| Compound | Symmetry | Functional | Result |
|---|---|---|---|
| monoclinic Ag(NH3)Br | No. 11 | r2SCAN+rVV10 | 44 component of the elastic stiffness tensor in Voigt notation 4.9 GPa; 55 component of the elastic stiffness tensor in Voigt notation 12.3 GPa; 66 component of the elastic stiffness tensor in Voigt notation 9.1 GPa; 15 component of the elastic stiffness tensor in Voigt notation 2.3 GPa; 25 component of the elastic stiffness tensor in Voigt notation 1.1 GPa; 35 component of the elastic stiffness tensor in Voigt notation -1.7 GPa |
| monoclinic Sr4Sn2Bi5 | No. 10 | r2SCAN+rVV10 | Im ε_inter at ħω = 0.5 eV 54; Im ε_inter at ħω = 0.75 eV 35; Im ε_inter at ħω = 1 eV 26; Im ε_inter at ħω = 1.25 eV 24; Im ε_inter at ħω = 1.5 eV 19; Im ε_inter at ħω = 2 eV 12 |
| monoclinic KNpCl5 | No. 15 | r2SCAN+rVV10 shifted to the HSE06 gap | long-wavelength refractive index 1.72; clamped-ion dielectric permittivity ε(∞) 2.98; index of refraction at 589 nm 1.76; zero-frequency electronic birefringence Δn(0) 0.081; Δn at 589 nm 0.091; reciprocal dispersive power 30 |
| cubic LaB6 (lanthanum hexaboride) | No. 221 | r²SCAN | minimum B–B interatomic distance 1.66 Å; La–B nearest-neighbor distance 3.05 Å |
| hexagonal Zr2Mn3Si | No. 194 | r²SCAN | density of states at the Fermi level 0.62 per eV per atom |
| Rb2PuO3 | C2/m | r²SCAN | electron effective mass along a 5.4 m_e |
| orthorhombic PbLuCuSe2S | No. 63 | r²SCAN | Bader partial charge averaged over Pb sites 1.11 e; Bader partial charge averaged over Lu sites 1.91 e; Bader partial charge averaged over Cu sites 0.36 e; Bader partial charge averaged over Se sites -1.09 e; Bader partial charge averaged over S sites -1.19 e |
| NbSe2IBr | P-1 | r2SCAN + SOC | valence-band spin splitting 0.00 meV; spin-splitting parameter α of the valence band 0.00 eV Å; conduction-band spin splitting 0.00 meV; CB spin-splitting coefficient α 0.00 eV Å |
| orthorhombic Ir5Al | No. 65 | r²SCAN | reflectance at 450 nm 64 %; reflectance at 550 nm 66 %; reflectance at 633 nm 68 %; reflectance at 650 nm 68 % |
| monoclinic La6NTe5 | No. 12 | r2SCAN+rVV10 | wavelength of the dip in reflectivity 660 nm; dip reflectivity R_dip 15 % |
| monoclinic TlAgInCl6 | No. 5 | r2SCAN+rVV10 | Bader volume averaged over Tl sites 31.2 Å^3; Bader volume averaged over Ag sites 16.9 Å^3; Bader volume averaged over In sites 13.8 Å^3; Bader volume averaged over Cl sites 31.4 Å^3 |
| tetragonal Y5PtAu4 | No. 123 | r²SCAN | DOS at EF with SOC 0.50 per eV per atom |
| tetragonal Y2ScCu | No. 99 | r²SCAN | reflectance at 450 nm 48 %; reflectance at 550 nm 52 %; reflectance at 633 nm 53 %; reflectance at 650 nm 54 % |
| monoclinic Sr3Al2Si4 | No. 12 | r²SCAN | optical absorption per unit volume of a small spherical particle in water between 400 and 700 nm 9.0 μm²/μm³; optical absorption per unit volume of a small spherical particle in water between 700 and 1350 nm 2.5 μm²/μm³ |
| rhombohedral Sc4CuGaAl2 | No. 166 | r²SCAN | magnitude of CQ(Ga) 2.08 MHz; highest pure quadrupole resonance frequency of gallium 1.04 MHz; Vzz(Al) 0.21 ×10²¹ V/m²; EFG asymmetry parameter η at the Al site 0.00; magnitude of CQ(Al) 0.749 MHz; highest pure quadrupole resonance frequency of aluminum 0.225 MHz |
| orthorhombic Zr2Cu5Al | No. 55 | r²SCAN | Zr 4d electron count per atom (filled states) 3.2; mean energy of the filled zirconium 4d states measured from the Fermi level -2.11 eV; Cu 3d electron count per atom (filled states) 9.7; mean energy of the filled copper 3d states measured from the Fermi level -3.40 eV; Al 3p electron count per atom (filled states) 2.8; mean energy of the filled aluminum 3p states measured from the Fermi level -3.45 eV |